First-principles data

With r2SCAN with HSE06 band edges, we obtain for Sc on InGaP2(110) (remark: this method failed a lab check: a barrier's change between two contacts on one III–V crystal; this method failed a lab check: a barrier's change between two nitrides or other such compounds on Si or Ge) a Schottky barrier to the conduction band of 0.823 eV and a Schottky barrier to the valence band of 0.910 eV. With r2SCAN+rVV10 with HSE06 band edges, we obtain for C2/c BiVO4(010) on Fd-3m Gd2Ti2O7(100) (remark: 4f levels left out) a VBM of BiVO$_4$ relative to Gd$_2$Ti$_2$O$_7$ of 1.47 eV and a CBM of BiVO$_4$ relative to Gd$_2$Ti$_2$O$_7$ of 0.121 eV.